At the PBE0-D3(BJ)//ωB97X-D3(BJ) level, the gas-phase dissociative electron attachment e⁻ + Ir(allyl)(CO) → Ir(allyl)⁻ + CO (remark: not checked against measurements) shows a thermochemical threshold energy at 0 K of 2.02 eV. According to transition-state theory on optB88-vdW//r²SCAN+rVV10, the reaction HfCl4 → HfCl3* + Cl* at a full inhibitor layer of hexanethiol (bound by HexSH → C6H13S* + ½ H2; 6.1 per nm²), less one molecule per cell, on W (110), bare (surface cell area 1.48 nm², p = 10 Pa) (remark: not checked against measurements; from a constrained structure, not a true saddle; the inhibitors move aside, over an unknown barrier; the reference layer relaxed to a lower form; the top may be a constrained point on the way into the layer; with estimated vibrations) has a Arrhenius activation energy of the reaction from the adsorbed state (250 °C) of 1.72 eV, a log10 of the rate constant of the reaction from the adsorbed state in s⁻¹ (250 °C) of -4.4, a log10 of the reverse rate constant in s⁻¹ (250 °C) of -2.2 and a log10 of the reaction probability per collision (250 °C) of -15.8. At the r2SCAN level, V_C at the Si-core 30° Shockley partial dislocation on the basal plane in silicon carbide in #186 (4H polytype, Burgers vector 1/3⟨1-100⟩, line along ⟨11-20⟩, glide plane (0001), core structure: glide set, with its core atoms paired along the line, one defect per 12.3 Å of line) shows a distance of its best site from the core's centre (charge 0) of 1.6 Å and an excess Voronoi volume of its best site in the clean core (charge 0) of -2.2 %. According to r²SCAN with a full core hole, an O atom (neighbours Zn at 2.07 Å (which has 4 O), In at 2.13 Å (5 O), In at 2.14 Å (5 O), In at 2.14 Å (5 O); 2.26 Å from the defect) at an O vacancy (charge +2; the missing O was bonded to 4 In; nearest metals In at 2.3 Å, In at 2.3 Å, In at 2.3 Å, In at 2.5 Å and In at 3.3 Å) in amorphous ternary oxide containing indium and zinc in a mole ratio of 1 to 1 (remark: such values missed their lab check; a learned potential made the glass; the structure isn't a minimum in HSE06; includes a lasting rearrangement of the glass) has a shift of the onset of the O K-edge absorption (relative to the same atom without the defect) of -0.10 eV and a shift of the centroid of the O K-edge absorption (relative to the same atom without the defect) of -0.08 eV. According to HSE06-D3(BJ)//r²SCAN+rVV10, the reaction Zr* + 4 F* + 2 HBr(g) → Zr vacancy + ZrF2Br2(g) + 2 HF(g) at a top Zr atom (originally bonded to already come out onto the surface, 6.4 Å from its site, and has 6 F) on ZrO2(-111) (monoclinic, fluorinated surface, 18.0 F/nm²) (1.33 nm² supercell with the surface rebuilt) (remark: r2SCAN+rVV10 missed its lab check on which materials etch; the surface has many rebuilt forms, and lower ones may exist; the surface is metastable, as it has a lower form) has an overall reaction energy per atom removed of 2.70 eV. According to r²SCAN ΔSCF on r²SCAN+rVV10 geometries, a Cl atom (in Cl2Si; bonded to Si; one of 2 alike) of reacted SiH2Cl2 (split into Cl2Si (on Co) and 2 × H (on Co)) on bare (0001)-oriented cobalt surface (θ = 1.19 nm⁻²) (remark: not checked against measurements; other products may be lower) has a core-level Cl 2p3/2 binding-energy shift (relative to Cl bonded to Si in gaseous SiH2Cl2, after adding the adsorbate-free surface's work function) of -2.42 eV, an initial-state part of the Cl 2p3/2 shift (relative to Cl bonded to Si in gaseous SiH2Cl2, after adding the adsorbate-free surface's work function) of 0.20 eV and a final-state (screening) part of the Cl 2p3/2 shift (relative to Cl bonded to Si in gaseous SiH2Cl2, after adding the adsorbate-free surface's work function) of -2.62 eV. According to ωB97M(2) with measured sublimation enthalpies and rev-vdW-DF2's formation energy of the solid, the reaction Mo((CH3)3CN)2(N(CH3)2)2(g) + 2/3 Si3H8(g) → MoSi2(s) + (CH3)3CNH2(g) + CH3C(CH2)CH3(g) + 2 CH3NCH2(g) + 19/6 H2(g) + 1/2 N2(g) (remark: the same calculation in ωB97M-V missed its lab check) has a reaction enthalpy at 298 K of -0.59 eV. At the RPBE//rev-vdW-DF2 level, NiSi(111) slab, Ni/Si-terminated, with adsorbed atomic P (remark: the same calculation in rev-vdW-DF2 missed its lab check) shows a formation energy (against PH3(g) and H2(g)) of -0.87 eV. According to RPBE//rev-vdW-DF2, the elementary step Ir(CH2CHCH2)3* → Ir(CH2CHCH2)2(CH2CHCH)* + H* on IrAl(110) (Al/Ir termination, CH2CHCH2 precoverage 2.8 nm⁻²) (in-plane cell area 1.79 nm²) (remark: the reactant is unbound in this method, so this means little) has an activation barrier from the adsorbed reactant of 1.27 eV. At the r2SCAN level, an added tin atom in amorphous SiOₓ at x = 1.5 (q = 0 e, averaged over the simulation cells) (remark: not checked against measurements; the glass is a bond-switching model; an electronic state is unsure) shows a barrier to migrate 10 Å from its lowest site of 1.60 eV. According to r²SCAN+rVV10, one H2 molecule in vitreous TiO2 (remark: not checked against measurements; a learned potential made the glass; for the intact gas, which may also react with the glass; in some cells a lower path may be missing) has a barrier to permeation (highest point of the easiest path through the glass, relative to the free gas, median over 5 cells) of 1.44 eV, a barrier to permeation with zero-point energy (highest point of the easiest path through the glass, relative to the free gas, median over 5 cells) of 1.63 eV, a barrier to diffusion (highest point of the easiest path through the glass, relative to the lowest site, median over 5 cells) of 1.30 eV and a barrier to diffusion with zero-point energy (highest point of the easiest path through the glass, relative to the lowest site, median over 5 cells) of 1.38 eV. According to r²SCAN on HSE06 geometries, a native silicon interstitial in beta-silicon nitride (charge -1, spin 1/2, about Cs symmetry, nucleus: N with 3 Si at 1.74 to 1.76 Å, 3.07 Å from the atom with the most spin, mean of 2 alike) (remark: in a test radical the isotropic part was over 25% off the all-electron value) has an isotropic ¹⁴N hyperfine coupling a of 3.80 MHz and an axial ¹⁴N hyperfine coupling b (A∥ = a + 2b) of 0.94 MHz. At the optB88-vdW//rev-vdW-DF2 level, the reaction Rh(EtCp)(cod)* → Rh(cyclo[CCH2CH2CHCHCH2CH2CH])(EtCp)* + H* on Rh(211) (cod: 1,5-cyclooctadiene) (remark: this method puts whole depositions too far uphill) shows a reaction energy (each species adsorbed separately) of -0.41 eV. According to r²SCAN + Boltzmann transport with a constant mean free path, SrPtIn4 in #63 (r²SCAN meta-GGA geometry, axes labelled b, c, a from longest to shortest) (remark: this method missed its lab check; the bands' parts of the mean Hall coefficient nearly cancel, so unequal scattering could change even its sign) has an apparent carrier density from the size of the mean Hall coefficient at 295 K of 7.22 ×10²² cm⁻³ and a Hall mobility at 295 K per nm of mean free path of 0.477 cm²/(V s). At the HSE06-D3(BJ)//r²SCAN+rVV10 with a ωB97M-V cluster correction level, the etch step (*CH2)(*O)2SiF + HF(g) + H2O(g) → (*CH2)(*O)SiF2 + *OH + H2O(g) (HF breaking the Si-O back bond, with H2O as the proton's relay; CH2 in place of one of the site's O neighbours) on (101) surface of α-cristobalite SiO2 with a single-silanol density of 4.9 nm⁻² (simulation cell of 1.63 nm²) (remark: not checked against measurements; a better way to the gas may need less) shows a desorption energy of the gaseous product of 0.49 eV. According to transition-state theory on r²SCAN+rVV10, the reaction HfCp2Cl2 → C10H9Cl2Hf* + H* (by C-H scission; HfCp2Cl2 = dichlorobis(cyclopentadienyl)hafnium) at a full inhibitor layer of acetylacetone (enol) (bound by Hacac → C5H7O2* + ½ H2; 2.5 per nm²), less one molecule per cell, on Ru (0001), bare (surface cell area 1.57 nm², p = 10 Pa) (remark: not checked against measurements; assumes that the H is carried off; with estimated vibrations) has a log10 of the net rate per site in s⁻¹, ignoring competing reactions (150 °C) of 2.8, a log10 of the net rate per site in s⁻¹, ignoring competing reactions (250 °C) of 2.5 and a log10 of the net rate per site in s⁻¹, ignoring competing reactions (350 °C) of 1.8.